DFT results

C6 Hf1 Mo1 Si4 (Pmm2); HSE06; volume 12 Å³ per atom
Si1 Y3 (Pm-3m); LDA; density of states within about 0.2 eV of the Fermi level 1.139 states/eV per atom; mean Fermi velocity 3.488 10⁵ m/s
At1 Bi1 S1 (P21/m), +1.5% uniaxial strain parallel to [100]; BEEF-vdW; energy relative to the unstrained cell 0.124 meV/atom; uniaxial stress, positive in tension 0.092 GPa
B2 Ba1 Si1 Te6 (P1); PBEsol (remark: doubtful); hole mass (harmonic mean over directions) 0.428 m_e
MnZrF6 (R-3); PBEsol; theoretical band gap 2.4 eV
Zr2TaC2 (C2/c); r2SCAN; electron-phonon coupling constant λ 0.337; electrons' mean free path at 300 K 7.712 nm
F4 La1 Lu3 Te4 (Imm2); r2SCAN; hole mass (harmonic mean over directions) 0.438 m_e
Co3 V2 (I4/mmm); PBEsol+SOC; theoretical band gap 0.0 eV
MgHgS2 (R-3m); PBEsol; hole mass (harmonic mean over directions) 0.952 m_e; elastic constant C11 54.12 GPa; elastic constant C12 26.65 GPa; elastic constant C13 32.99 GPa; elastic constant C33 196.0 GPa
Ge2 Ir1 Pd1 Sr1 (I-4m2); PBEsol+DMFT; largest lasting moment of a d shell in the paramagnet 0.029 μB; largest instantaneous moment of a d shell 0.735 μB; mass enhancement of the quasiparticles 1.008
Si2 W3 (P4/mbm); r2SCAN; energy of formation 0.0 eV per atom
Al1 Ga2 N1 P2 (Cm); r2SCAN; hole mass (harmonic mean over directions) 0.487 m_e; shear modulus (Hill average) 66.33 GPa; Young's modulus (Hill average) 165.6 GPa; Poisson's ratio (Hill average) 0.248; Vickers hardness (empirical estimate) 10.02 GPa
ordered Zr1.5Hf0.5Cu (P4/mmm); LDA; volume 18 Å³ per atom
Ge1 Pd1 (P213), under 5 GPa; LDA; density of states within about 0.2 eV of the Fermi level 0.324 states/eV per atom
GaBr2I (P-1), at 8 GPa; HSE06+D3; theoretical band gap 3.1 eV
B3AlSb4 (Pm); HSE06; theoretical band gap 0.5 eV
Ca4OS3 (Pmn21), +3.6% shear strain between [100] and [010]; HSE06; theoretical band gap 3.9 eV
Au2 Ba1 Ga2 Sc1 (P-3m1); HSE06; bulk modulus 68 GPa
Ba3 Ni1 O4 (I4/mmm), lattice fixed to that of Ba3PtO4; r2SCAN; theoretical smallest direct gap 1.851 eV
Mg1 Pb1 Sn2 Te4 (P2/m); AK13 (remark: doubtful); mean electronic relative permittivity 20.11; long-wavelength refractive index (mean over directions) 4.484
Au1 B1 Ca2 (R3m), lattice fixed to that of Ca2IrB; r2SCAN; theoretical band gap 0.0 eV
BaPtZn2Sn (I4mm); PET-OMat-S (machine-learned potential); lowest optical phonon at the zone centre (negative if imaginary) 43.14 cm⁻¹
Al2 In1 N3 (P-3m1), +2% uniaxial strain parallel to [1-100]; HSE06; theoretical smallest direct gap 4.018 eV
As4 Ba1 Mg2 Sr3 (Cm), +1.5% uniaxial deformation along [001], cell otherwise fixed; PBEsol (remark: doubtful); mean electronic relative permittivity 9.120; long-wavelength refractive index (mean over directions) 3.020